{"compound": "pristine (-111) facet of m-HfO2", "system": "Ti atom (in Cl3Ti; bonded to 3 Cl, and to 2 O of the surface) of the adsorbed product of the step TiCl3* → TiCl2* + Cl* (earlier: TiCl4 dissociates at its bond to Cl), at a coverage of 0.76/nm²", "method": "r²SCAN on r²SCAN+rVV10 geometries", "remark": "the product may have lower forms; less sure, as electrons probably drifted into a level that the hole pulls down", "Bader charge of Ti with the core hole (hole charge included) [e]": 1.87, "ΔN_Bader of the adsorbate (core-hole state minus ground state, overestimates charge transfer)": 0.70}
{"compound": "Ti_i in amorphous Ta39Al14N47", "system": "geometry-optimized from the largest cavities, site average", "method": "r²SCAN", "remark": "a learned potential made the glass", "Bader charge of Ti at rest [e]": 1.57, "Bader volume of Ti at rest [Å³]": 9.2, "magnetic moment of Ti at its equilibrium site [μB]": 0, "d_min(Ti–X) at rest, X = any neighbouring atom [Å]": 2.03}
{"compound": "bare (010)-oriented β-Ga2O3 surface", "system": "Ti atom (in Cl3Ti; bonded to 3 Cl, and to 2 O of the surface) of the adsorbed product of the step TiCl4 → TiCl3* + Cl*, at a coverage of 0.73/nm²", "method": "r²SCAN on r²SCAN+rVV10 geometries", "remark": "the surface is metastable, as it has a lower form; the product may have lower forms; less sure, as electrons probably drifted into a level that the hole pulls down", "Bader charge of Ti with the core hole (hole charge included) [e]": 1.86, "ΔN_Bader of the adsorbate (core-hole state minus ground state, overestimates charge transfer)": 0.76}
{"compound": "MIM structure with a monoclinic HfO2(010) dielectric, TiN(001) electrodes and 7.5 × 10¹⁴ cm⁻² of excess O", "system": "Ti atom (bonded to 1 O at 1.81 Å and 5 N at 2.04 to 2.21 Å; 2.7 Å from the defect's centre; in the electrode's outer plane) at H on O's site (2.0 Å into the monoclinic HfO2(010) from the electrode's outer plane) in a stack", "method": "r²SCAN", "remark": "one small model of the interface; includes a wider rearrangement of the stack; atoms move off their sites", "ground-state Bader charge of Ti [e]": 2.04}
{"compound": "AlN(0001), with three F for every four top Al atoms", "system": "Ti atom (bonded to 4 Cl, and to 2 F of the surface) of intact adsorbed TiCl4, coverage 1.00 per nm²", "method": "r²SCAN on r²SCAN+rVV10 geometries", "remark": "the slab has an unscreened polarization field; a bond of the surface opens; less sure, as electrons probably drifted into a level that the hole pulls down", "Bader charge of Ti with the core hole (hole charge included) [e]": 1.86, "ΔN_Bader of the adsorbate (core-hole state minus ground state, overestimates charge transfer)": 0.32}
{"compound": "Ti_i in amorphous Si3N4", "system": "q = +2, ensemble mean over amorphous models, lowest-energy site in each", "method": "r²SCAN", "remark": "a learned potential made the glass; the guest binds to a flaw of the glass in some cells; charge or spin leaves the guest in some cells", "Ti Bader charge [e]": 1.86, "net spin magnetization [μB]": 1}